Relaxed structures from a DFT study of a free-standing (001) film of 6 cation layers cut from antipolar orthorhombic (Pbca) HfO2; indexed on a 10.0 × 5.2 × 5.0 Å cell, bare, doped with 1 Al for Hf and 1 interstitial H per 52 Å² cell

They can include metastable forms, forms that only their symmetry keeps from distorting, and reference structures, such as a clean host or a free molecule. Many lattices were held, and may come from another functional. Learned potentials proposed many of the starting structures, and made any amorphous part.

A film (1 Al, 1 H, 23 Hf and 48 O atoms), relaxed in r2SCAN+rVV10:
73
Lattice="5.2154 0 0 0 9.9764 0 0 0 30.6" pbc="T T F"
O 1.58 2.04 6.989
O 4.188 2.948 6.99
Hf 5.146 1.525 7.948
Hf 2.537 3.465 7.947
O 3.852 0.027 8.748
O 1.243 4.967 8.739
O 3.744 5.127 8.831
O 1.137 9.843 8.84
O 1.048 2.442 9.447
O 3.654 2.552 9.45
Hf 2.469 0.898 10.006
Hf 5.078 4.097 9.998
Hf 2.457 6.083 10.083
Hf 5.064 8.888 10.089
O 0.633 7.066 10.603
O 3.242 7.905 10.606
O 4.033 0.234 11.339
O 1.427 4.758 11.326
O 3.894 5.244 11.363
O 1.284 9.722 11.375
O 2.04 2.047 12.002
O 4.65 2.94 12.007
Hf 0.254 1.214 12.638
Hf 2.859 3.776 12.628
Hf 0.238 6.154 12.571
Hf 2.85 8.824 12.579
O 2.026 7.069 13.162
O 4.626 7.9 13.184
O 1.308 4.758 13.834
O 3.92 0.235 13.857
O 4.037 5.224 13.858
O 1.433 9.739 13.882
O 0.714 2.086 14.541
O 3.318 2.898 14.532
Hf 5.102 3.857 15.131
Hf 2.498 6.138 15.066
Hf 5.093 8.854 15.102
Hf 2.495 1.129 15.158
O 0.695 7.063 15.64
O 3.306 7.905 15.705
O 1.436 4.754 16.345
O 4.035 0.253 16.384
O 3.915 5.218 16.358
O 1.313 9.751 16.407
O 2.027 2.093 17.073
O 4.628 2.92 17.06
Hf 0.241 6.22 17.539
Hf 2.852 3.848 17.64
Hf 2.874 8.783 17.647
Hf 0.245 1.172 17.667
O 2.041 7.017 18.14
O 4.709 7.983 18.128
O 4.036 5.247 18.848
O 3.909 0.316 18.898
O 1.289 4.763 18.852
O 1.423 9.785 18.925
O 0.665 2.146 19.647
O 3.265 2.982 19.698
Hf 5.089 3.978 20.14
Hf 2.479 5.98 20.13
Hf 2.462 1.146 20.162
Hf 5.077 9.088 20.245
O 3.351 7.861 20.337
O 0.945 7.396 20.811
O 1.164 4.942 21.419
O 3.955 5.332 21.406
O 1.247 0.005 21.491
O 3.744 0.175 21.469
Al 0.093 6.393 22.111
Hf 2.591 8.472 22.097
O 4.23 7.66 22.793
O 1.516 6.954 23.241
H 2.144 6.327 23.611

A film (1 Al, 1 H, 23 Hf and 48 O atoms), relaxed in r2SCAN+rVV10:
73
Lattice="5.2154 0 0 0 9.9764 0 0 0 30.6" pbc="T T F"
O 1.574 2.051 6.999
O 4.181 2.959 6.996
Hf 5.138 1.535 7.955
Hf 2.532 3.476 7.956
O 3.844 0.034 8.748
O 1.237 4.974 8.755
O 3.738 5.134 8.847
O 1.13 9.85 8.84
O 1.04 2.449 9.458
O 3.649 2.559 9.454
Hf 2.463 0.904 10.007
Hf 5.07 4.103 10.013
Hf 2.449 6.09 10.097
Hf 5.058 8.895 10.092
O 0.627 7.074 10.616
O 3.233 7.912 10.611
O 4.027 0.243 11.336
O 1.418 4.767 11.345
O 3.885 5.256 11.382
O 1.278 9.734 11.373
O 2.035 2.06 12.015
O 4.641 2.953 12.009
Hf 0.244 1.226 12.637
Hf 2.854 3.787 12.645
Hf 0.233 6.157 12.586
Hf 2.839 8.827 12.58
O 2.012 7.079 13.188
O 4.623 7.909 13.176
O 3.909 0.245 13.845
O 1.303 4.768 13.861
O 4.033 5.239 13.888
O 1.423 9.754 13.871
O 0.704 2.104 14.541
O 3.315 2.915 14.547
Hf 2.487 1.146 15.146
Hf 2.479 6.13 15.102
Hf 5.096 8.848 15.082
Hf 5.096 3.872 15.163
O 0.689 7.075 15.701
O 3.296 7.915 15.667
O 4.036 0.255 16.359
O 1.422 4.757 16.385
O 3.91 5.23 16.408
O 1.302 9.764 16.376
O 2.015 2.094 17.068
O 4.625 2.919 17.081
Hf 0.239 6.203 17.628
Hf 2.852 8.766 17.57
Hf 0.24 1.165 17.653
Hf 2.846 3.841 17.679
O 2.067 7.01 18.16
O 4.654 7.968 18.15
O 3.897 0.256 18.862
O 1.273 4.703 18.894
O 4.015 5.218 18.933
O 1.43 9.759 18.866
O 0.654 2.044 19.71
O 3.262 2.885 19.662
Hf 2.493 1.048 20.156
Hf 5.062 3.881 20.178
Hf 2.408 5.93 20.224
Hf 5.116 9.046 20.168
O 0.755 7.201 20.453
O 3.505 7.635 20.731
O 3.824 0.124 21.427
O 1.409 9.657 21.435
O 1.097 4.856 21.468
O 3.792 5.058 21.502
Hf 5.024 6.56 22.112
Al 2.807 8.653 22.126
O 1.655 7.332 22.895
O 4.089 7.905 23.169
H 2.196 6.969 23.604

A film (1 Al, 1 H, 23 Hf and 48 O atoms), relaxed in r2SCAN+rVV10:
73
Lattice="5.2154 0 0 0 9.9764 0 0 0 31.5" pbc="T T F"
O 1.648 2.067 6.992
O 4.255 2.974 6.992
Hf 2.605 3.491 7.95
Hf 5.213 1.551 7.95
O 3.919 0.051 8.748
O 1.311 4.993 8.746
O 3.812 5.151 8.838
O 1.205 9.868 8.839
O 1.116 2.467 9.45
O 3.723 2.576 9.45
Hf 2.537 0.923 10.006
Hf 5.146 4.121 10.004
Hf 2.525 6.107 10.089
Hf 5.132 8.913 10.09
O 0.702 7.092 10.611
O 3.311 7.928 10.61
O 4.101 0.259 11.338
O 1.494 4.784 11.334
O 3.962 5.27 11.371
O 1.352 9.748 11.375
O 2.108 2.073 12.004
O 4.717 2.965 12.003
Hf 0.321 1.24 12.639
Hf 2.929 3.8 12.634
Hf 0.306 6.176 12.578
Hf 2.917 8.848 12.579
O 2.089 7.098 13.176
O 4.69 7.92 13.193
O 1.376 4.782 13.845
O 3.987 0.256 13.853
O 4.107 5.249 13.87
O 1.501 9.765 13.88
O 0.781 2.114 14.541
O 3.391 2.923 14.532
Hf 5.169 3.881 15.145
Hf 2.559 6.159 15.075
Hf 5.169 8.877 15.103
Hf 2.566 1.156 15.159
O 0.773 7.097 15.673
O 3.385 7.914 15.732
O 4.112 0.277 16.37
O 1.497 4.791 16.364
O 3.975 5.246 16.377
O 1.389 9.777 16.4
O 2.098 2.131 17.061
O 4.702 2.958 17.07
Hf 0.292 6.221 17.57
Hf 2.954 8.793 17.645
Hf 0.32 1.203 17.656
Hf 2.916 3.888 17.669
O 2.059 7.08 18.244
O 4.78 7.992 18.166
O 3.998 0.308 18.863
O 1.344 4.795 18.874
O 4.075 5.301 18.9
O 1.511 9.809 18.895
O 0.752 2.133 19.65
O 3.34 2.953 19.619
Hf 2.583 1.145 20.122
Hf 5.127 3.957 20.128
Hf 2.429 6.062 20.223
Hf 0.014 9.05 20.204
O 3.458 7.876 20.422
O 0.925 7.376 21.065
O 3.983 0.213 21.403
O 1.123 4.898 21.417
O 3.792 5.112 21.432
O 1.507 9.862 21.469
Al 2.891 8.808 21.884
Hf 4.992 6.34 22.467
O 3.626 7.697 22.991
O 0.427 5.754 24.182
H 1.166 5.242 24.508

A film (1 Al, 1 H, 23 Hf and 48 O atoms), relaxed in r2SCAN+rVV10:
73
Lattice="5.2154 0 0 0 9.9764 0 0 0 30.3" pbc="T T F"
O 1.64 2.004 7.021
O 4.248 2.911 7.024
Hf 5.207 1.488 7.982
Hf 2.597 3.429 7.98
O 1.304 4.932 8.771
O 3.913 9.969 8.787
O 3.804 5.093 8.863
O 1.198 9.808 8.877
O 1.107 2.407 9.479
O 3.713 2.518 9.484
Hf 2.528 0.864 10.043
Hf 5.137 4.063 10.029
Hf 2.519 6.049 10.117
Hf 5.124 8.852 10.128
O 0.694 7.03 10.638
O 3.304 7.868 10.645
O 4.092 0.198 11.38
O 1.486 4.723 11.358
O 3.954 5.208 11.396
O 1.345 9.684 11.413
O 2.098 2.011 12.028
O 4.709 2.903 12.04
Hf 0.3 6.119 12.603
Hf 2.911 8.79 12.62
Hf 0.314 1.177 12.671
Hf 2.917 3.739 12.658
O 2.087 7.035 13.199
O 4.69 7.865 13.221
O 3.98 0.201 13.908
O 1.37 4.725 13.867
O 4.098 5.187 13.888
O 1.494 9.703 13.92
O 0.777 2.054 14.559
O 3.372 2.861 14.561
Hf 2.564 6.099 15.099
Hf 5.153 8.819 15.14
Hf 2.54 1.1 15.201
Hf 5.157 3.815 15.158
O 0.77 7.033 15.689
O 3.376 7.868 15.736
O 1.499 4.711 16.378
O 3.983 5.181 16.391
O 1.351 9.719 16.443
O 4.078 0.216 16.456
O 2.064 2.038 17.11
O 4.683 2.867 17.058
Hf 0.327 6.14 17.569
Hf 2.917 3.791 17.681
Hf 2.922 8.774 17.662
Hf 0.272 1.135 17.756
O 2.127 7.011 18.198
O 4.775 7.9 18.203
O 1.375 4.743 18.9
O 4.105 5.224 18.877
O 1.484 9.681 18.94
O 4.007 0.123 19.067
O 0.732 2.163 19.624
O 3.358 2.852 19.588
Al 5.208 8.78 19.831
Hf 2.452 1.119 20.158
Hf 5.1 3.966 20.173
Hf 2.497 6.006 20.186
O 1.179 7.544 20.707
O 3.831 7.755 20.703
O 0.588 9.91 21.216
O 3.783 5.023 21.391
O 1.067 5.097 21.414
H 5.085 0.315 21.75
O 3.09 0.434 21.869
Hf 4.949 6.684 22.171
Hf 2.272 8.558 22.253
O 3.314 7.182 23.143
O 0.729 7.961 23.279

A film (1 Al, 1 H, 23 Hf and 48 O atoms), relaxed in r2SCAN+rVV10:
73
Lattice="5.2154 0 0 0 9.9764 0 0 0 30.2" pbc="T T F"
O 1.592 2.07 6.996
O 4.198 2.978 6.991
Hf 5.155 1.553 7.95
Hf 2.55 3.494 7.953
O 3.861 0.049 8.738
O 1.255 4.989 8.759
O 3.755 5.15 8.849
O 1.146 9.864 8.83
O 3.666 2.573 9.448
O 1.056 2.463 9.456
Hf 2.48 0.917 9.996
Hf 5.086 4.117 10.015
Hf 2.465 6.106 10.099
Hf 5.076 8.909 10.084
O 0.644 7.09 10.616
O 3.249 7.93 10.603
O 4.044 0.259 11.324
O 1.433 4.784 11.352
O 3.902 5.276 11.385
O 1.296 9.752 11.363
O 2.052 2.079 12.017
O 4.654 2.972 11.998
Hf 0.257 1.244 12.627
Hf 2.871 3.807 12.644
Hf 0.252 6.169 12.592
Hf 2.856 8.84 12.571
O 2.032 7.092 13.187
O 4.644 7.925 13.165
O 3.925 0.259 13.829
O 1.321 4.781 13.882
O 4.051 5.256 13.894
O 1.437 9.772 13.855
O 0.71 2.122 14.537
O 3.335 2.933 14.535
Hf 2.501 1.169 15.123
Hf 2.493 6.143 15.11
Hf 5.12 8.858 15.066
Hf 5.098 3.886 15.177
O 3.32 7.931 15.648
O 0.713 7.087 15.698
O 4.059 0.278 16.331
O 1.417 4.771 16.431
O 3.906 5.244 16.419
O 1.329 9.78 16.356
O 2.03 2.123 17.03
O 4.626 2.954 17.103
Hf 2.883 8.821 17.534
Hf 0.263 1.188 17.636
Hf 0.259 6.193 17.636
Hf 2.827 3.859 17.728
O 4.693 7.97 18.125
O 2.11 7.06 18.164
O 3.918 0.258 18.834
O 1.446 9.74 18.849
O 4.041 5.282 18.926
O 1.361 4.863 19.046
O 0.689 2.094 19.564
O 3.267 2.847 19.628
Al 2.558 6.197 19.797
Hf 2.465 1.021 20.146
Hf 5.026 3.834 20.106
Hf 5.069 8.984 20.133
O 1.079 7.229 20.648
O 3.668 7.489 20.575
O 3.127 5.2 21.285
O 3.721 9.972 21.347
O 1.207 9.839 21.407
O 0.422 4.449 21.824
H 2.439 4.719 21.772
Hf 2.454 8.266 22.124
Hf 5.071 6.403 22.186
O 1.333 7.069 23.209
O 3.954 7.652 23.186

A film (1 Al, 1 H, 23 Hf and 48 O atoms), relaxed in r2SCAN+rVV10:
73
Lattice="5.2154 0 0 0 9.9764 0 0 0 30.3" pbc="T T F"
O 1.606 2.019 7.007
O 4.214 2.928 7.008
Hf 5.171 1.504 7.966
Hf 2.562 3.445 7.963
O 3.876 0.008 8.767
O 1.268 4.947 8.753
O 3.768 5.109 8.844
O 1.161 9.822 8.857
O 1.071 2.422 9.464
O 3.678 2.534 9.468
Hf 2.492 0.878 10.023
Hf 5.102 4.079 10.011
Hf 2.482 6.065 10.097
Hf 5.087 8.867 10.108
O 0.655 7.044 10.613
O 3.265 7.885 10.623
O 1.45 4.739 11.34
O 4.056 0.215 11.358
O 3.917 5.224 11.377
O 1.31 9.701 11.391
O 2.064 2.029 12.016
O 4.673 2.923 12.029
Hf 2.881 3.759 12.642
Hf 0.263 6.135 12.582
Hf 2.873 8.804 12.601
Hf 0.277 1.193 12.652
O 2.051 7.047 13.174
O 4.661 7.889 13.183
O 1.334 4.743 13.848
O 3.943 0.223 13.883
O 4.06 5.208 13.872
O 1.455 9.723 13.894
O 0.741 2.073 14.546
O 3.334 2.887 14.56
Hf 5.127 3.84 15.139
Hf 2.521 6.116 15.086
Hf 5.117 8.822 15.109
Hf 2.507 1.117 15.172
O 3.311 7.913 15.648
O 0.718 7.036 15.668
O 4.04 0.236 16.43
O 1.462 4.717 16.356
O 3.959 5.202 16.38
O 1.309 9.741 16.405
O 2.04 2.038 17.119
O 4.667 2.878 17.058
Hf 2.893 3.812 17.644
Hf 0.305 6.145 17.591
Hf 2.87 8.767 17.59
Hf 0.245 1.132 17.721
O 2.149 6.97 18.075
O 4.714 7.937 18.072
O 1.343 4.698 18.86
O 4.058 5.213 18.883
O 1.461 9.661 18.9
O 4.009 0.105 19.056
O 3.331 2.86 19.571
O 0.697 2.088 19.673
Al 5.202 8.731 19.706
Hf 2.475 1.119 20.104
Hf 5.105 3.925 20.145
Hf 2.467 5.973 20.179
O 0.78 7.182 20.238
O 3.586 7.798 20.707
O 0.68 9.546 21.273
O 1.161 4.886 21.384
O 3.874 5.13 21.425
H 0.069 0.135 21.768
O 3.126 0.623 21.862
Hf 5.164 6.637 22.025
Hf 2.783 8.642 22.366
O 1.688 7.103 22.811
O 4.295 7.94 23.293

A film (1 Al, 1 H, 23 Hf and 48 O atoms), relaxed in r2SCAN+rVV10:
73
Lattice="5.2154 0 0 0 9.9764 0 0 0 30.3" pbc="T T F"
O 1.492 2.011 6.994
O 4.1 2.923 6.997
Hf 5.057 1.497 7.953
Hf 2.446 3.439 7.951
O 1.152 4.941 8.739
O 3.76 0.003 8.753
O 3.651 5.104 8.831
O 1.045 9.816 8.846
O 0.954 2.415 9.452
O 3.559 2.528 9.457
Hf 2.376 0.871 10.012
Hf 4.985 4.073 9.996
Hf 2.365 6.059 10.084
Hf 4.969 8.861 10.095
O 0.537 7.036 10.601
O 3.147 7.879 10.609
O 3.939 0.208 11.344
O 1.333 4.731 11.325
O 3.801 5.216 11.363
O 1.191 9.694 11.382
O 1.946 2.019 12.01
O 4.557 2.913 12.021
Hf 0.158 1.183 12.645
Hf 2.764 3.751 12.628
Hf 0.146 6.128 12.569
Hf 2.754 8.798 12.59
O 1.935 7.037 13.153
O 4.54 7.879 13.175
O 1.217 4.733 13.834
O 3.822 0.216 13.86
O 3.944 5.199 13.856
O 1.335 9.713 13.893
O 0.621 2.063 14.548
O 3.217 2.879 14.549
Hf 5.011 3.835 15.127
Hf 2.408 6.111 15.067
Hf 4.991 8.808 15.103
Hf 2.397 1.112 15.16
O 0.602 7.021 15.639
O 3.181 7.906 15.638
O 1.349 4.71 16.347
O 3.925 0.231 16.377
O 3.841 5.197 16.363
O 1.198 9.732 16.416
O 1.946 2.027 17.139
O 4.557 2.882 17.052
Hf 2.785 3.826 17.64
Hf 0.2 6.147 17.569
Hf 2.727 8.774 17.595
Hf 0.112 1.119 17.687
O 4.613 7.954 17.989
O 2.021 6.98 18.08
O 3.825 0.158 18.922
O 1.267 4.737 18.863
O 3.963 5.232 18.857
O 1.27 9.642 18.982
O 0.604 2.092 19.612
O 3.264 2.897 19.599
Al 4.987 8.671 19.673
Hf 2.356 1.16 20.02
Hf 5.044 3.945 20.104
Hf 2.437 6.049 20.19
O 0.582 7.116 20.288
O 3.369 7.908 20.374
O 4.903 9.592 21.283
O 1.205 4.724 21.405
O 3.909 5.176 21.389
H 0.482 9.93 21.731
O 2.254 0.461 21.849
Hf 0.175 6.402 22.142
Hf 3.173 8.658 22.222
O 2.033 7.056 22.411
O 4.535 7.755 23.306

A film (1 Al, 1 H, 23 Hf and 48 O atoms), relaxed in r2SCAN+rVV10:
73
Lattice="5.2154 0 0 0 9.9764 0 0 0 30.2" pbc="T T F"
O 1.532 1.989 6.988
O 4.14 2.933 6.984
Hf 5.069 1.473 7.917
Hf 2.483 3.422 7.937
O 1.207 4.933 8.717
O 1.032 9.763 8.738
O 3.763 9.951 8.663
O 3.699 5.103 8.816
O 0.967 2.391 9.426
O 3.576 2.514 9.458
Hf 2.351 0.796 9.903
Hf 5.047 4.07 9.936
Hf 2.425 6.02 10.106
Hf 4.996 8.864 10.076
O 0.584 7.009 10.581
O 3.23 7.8 10.616
O 3.878 0.207 11.209
O 1.344 4.702 11.331
O 1.24 9.665 11.292
O 3.859 5.076 11.373
H 4.093 1.863 11.6
O 4.571 2.592 12.065
O 1.928 2.044 12.212
Hf 0.203 6.212 12.54
Hf 2.828 8.934 12.526
Hf 2.754 3.77 12.698
Al 0.421 1.332 13.015
O 1.974 7.139 13.148
O 4.586 7.945 13.162
O 4.024 0.378 13.759
O 1.29 4.816 13.826
O 4.026 5.272 13.846
O 1.434 9.884 13.818
O 0.714 2.181 14.621
O 3.314 3.014 14.601
Hf 2.5 6.224 15.046
Hf 5.116 8.931 15.029
Hf 2.56 1.212 15.123
Hf 5.103 3.961 15.182
O 0.72 7.167 15.674
O 3.324 7.994 15.652
O 4.072 0.321 16.319
O 1.452 4.855 16.344
O 1.342 9.829 16.342
O 3.927 5.334 16.379
O 2.068 2.16 17.056
O 4.657 3.019 17.077
Hf 0.277 1.251 17.618
Hf 2.861 3.928 17.648
Hf 0.272 6.304 17.586
Hf 2.876 8.859 17.57
O 2.063 7.137 18.205
O 4.666 8.029 18.202
O 3.916 0.358 18.823
O 1.307 4.834 18.846
O 4.056 5.319 18.886
O 1.445 9.841 18.864
O 0.655 2.17 19.597
O 3.256 3.021 19.624
Hf 2.48 1.192 20.11
Hf 5.087 3.991 20.127
Hf 2.493 5.979 20.217
Hf 5.098 9.183 20.198
O 1.066 7.526 20.756
O 3.676 7.638 20.759
O 3.769 0.239 21.362
O 1.158 4.949 21.379
O 1.269 0.076 21.454
O 3.875 5.114 21.474
Hf 5.168 6.616 22.261
Hf 2.563 8.558 22.258
O 1.608 7.131 23.213
O 4.214 8.045 23.216

A film (1 Al, 1 H, 23 Hf and 48 O atoms), relaxed in r2SCAN+rVV10:
73
Lattice="5.2154 0 0 0 9.9764 0 0 0 30.3" pbc="T T F"
O 1.706 2.029 7.005
O 4.316 3.027 7.456
Hf 0.063 1.371 7.889
Hf 2.496 3.469 8.13
O 3.823 0.172 8.835
O 1.205 4.957 8.781
O 3.678 5.223 8.861
O 1.121 9.759 8.877
O 0.845 2.341 9.48
O 3.305 2.762 9.863
Hf 4.993 4.093 9.946
Hf 2.351 0.891 10.136
Hf 2.404 6.061 10.2
Hf 4.996 8.912 10.19
O 0.576 7.047 10.664
O 3.217 7.847 10.695
O 3.864 0.208 11.357
O 1.317 4.694 11.375
O 3.853 5.104 11.431
O 1.176 9.714 11.458
H 4.138 1.897 11.691
O 1.935 1.994 12.248
O 4.605 2.583 12.215
Hf 0.198 6.161 12.616
Hf 2.838 8.882 12.644
Hf 2.757 3.735 12.721
Al 0.441 1.241 13.072
O 1.981 7.081 13.211
O 4.588 7.898 13.251
O 4.033 0.314 13.868
O 1.293 4.755 13.881
O 4.026 5.214 13.905
O 1.457 9.82 13.933
O 0.725 2.111 14.685
O 3.301 2.963 14.653
Hf 2.502 6.154 15.117
Hf 5.117 8.875 15.13
Hf 2.566 1.168 15.219
Hf 5.102 3.884 15.232
O 0.725 7.101 15.745
O 3.325 7.926 15.734
O 4.069 0.255 16.417
O 1.451 4.786 16.407
O 3.93 5.266 16.442
O 1.339 9.768 16.44
O 2.064 2.1 17.139
O 4.652 2.947 17.135
Hf 0.275 1.188 17.708
Hf 2.863 3.868 17.715
Hf 0.271 6.235 17.653
Hf 2.875 8.792 17.656
O 2.061 7.066 18.284
O 4.668 7.96 18.277
O 3.916 0.288 18.913
O 1.305 4.765 18.915
O 4.054 5.252 18.955
O 1.447 9.774 18.955
O 0.654 2.105 19.68
O 3.258 2.952 19.694
Hf 2.48 1.126 20.197
Hf 5.084 3.926 20.2
Hf 2.49 5.915 20.286
Hf 5.098 9.117 20.285
O 1.067 7.46 20.837
O 3.674 7.572 20.835
O 3.766 0.171 21.45
O 1.158 4.883 21.45
O 1.266 0.009 21.542
O 3.874 5.047 21.544
Hf 5.168 6.545 22.338
Hf 2.56 8.486 22.337
O 1.605 7.06 23.295
O 4.212 7.972 23.294
